diamond (C), C-Mg pair (Cᵢ–Mg_C), charge -2, C1 but nearly Cs symmetry, atom: the defect's C, with 4 C and 1 Mg as neighbours | r2SCAN meta-GGA (remark: the defect has a further local mode, which wasn't calculated) | largest eigenvalue of the on-site force-constant matrix (all other atoms held fixed): 55.8 eV/Å² | self-force constant along the middle principal axis with the rest of the lattice frozen: 40.4 eV/Å² | self-force constant along the softest principal axis with the rest of the lattice frozen: 36.1 eV/Å²
monoclinic Ga₂O₃, H-Li pair (Hᵢ–Li_Ga), charge 0, at a 4-fold site of Ga, C1 symmetry, atom: the defect's Li, with 4 O and 1 H as neighbours | r2SCAN meta-GGA (remark: a nearby empty level may soften the modes too much) | largest eigenvalue of the on-site force-constant matrix (all other atoms held fixed): 9.75 eV/Å² | self-force constant along the middle principal axis with the rest of the lattice frozen: 6.58 eV/Å² | self-force constant along the softest principal axis with the rest of the lattice frozen: 4.35 eV/Å²
4H-CSi, F-P pair (Fᵢ–P_Si), 4H polytype, charge 0, Cs symmetry, atom: the defect's F, with 3 Si and 6 C as neighbours | r2SCAN meta-GGA (remark: further local modes may be missing) | largest eigenvalue of the on-site force-constant matrix (all other atoms held fixed): 16.7 eV/Å² | self-force constant along the middle principal axis with the rest of the lattice frozen: 16.0 eV/Å² | self-force constant along the softest principal axis with the rest of the lattice frozen: 15.1 eV/Å²
AlN, Si-S pair (SiAl–SN), charge 0, C1 but nearly Cs symmetry, atom: the defect's Si, with 3 N, 2 Al and 1 S as neighbours | r2SCAN meta-GGA | largest eigenvalue of the on-site force-constant matrix (all other atoms held fixed): 27.6 eV/Å² | self-force constant along the middle principal axis with the rest of the lattice frozen: 26.1 eV/Å² | self-force constant along the softest principal axis with the rest of the lattice frozen: 18.9 eV/Å²
MgO, Sc-N pair (ScMg–NO), charge 0, C4v symmetry, atom: the defect's N, with 1 Sc and 5 Mg as neighbours | r2SCAN meta-GGA | largest eigenvalue of the on-site force-constant matrix (all other atoms held fixed): 23.7 eV/Å² | self-force constant along the middle principal axis with the rest of the lattice frozen: 16.7 eV/Å² | self-force constant along the softest principal axis with the rest of the lattice frozen: 16.7 eV/Å²
HfO₂ [Pca2₁], Si-for-Hf substitution (SiHf), charge -2, C1 symmetry, atom: the defect's Si, with 3 O as neighbours | r2SCAN meta-GGA | largest eigenvalue of the on-site force-constant matrix (all other atoms held fixed): 18.7 eV/Å² | self-force constant along the middle principal axis with the rest of the lattice frozen: 15.3 eV/Å² | self-force constant along the softest principal axis with the rest of the lattice frozen: 12.4 eV/Å²
AsGa, C-As pair (CAs–AsGa), charge +1, C3v symmetry, atom: the defect's C, with 1 As and 3 Ga as neighbours | r2SCAN meta-GGA | largest eigenvalue of the on-site force-constant matrix (all other atoms held fixed): 11.2 eV/Å² | self-force constant along the middle principal axis with the rest of the lattice frozen: 11.2 eV/Å² | self-force constant along the softest principal axis with the rest of the lattice frozen: 10.2 eV/Å²
HfO₄Zr [Pc], Ta-N pair (TaHf–NO), polar orthorhombic phase, Hf and Zr in alternate (001) planes, charge -2, at a 4-fold site of O, C1 symmetry, atom: the defect's N, with 1 Ta, 2 Zr, 1 Hf and 4 O as neighbours | r2SCAN meta-GGA | largest eigenvalue of the on-site force-constant matrix (all other atoms held fixed): 24.8 eV/Å² | self-force constant along the middle principal axis with the rest of the lattice frozen: 16.5 eV/Å² | self-force constant along the softest principal axis with the rest of the lattice frozen: 14.5 eV/Å²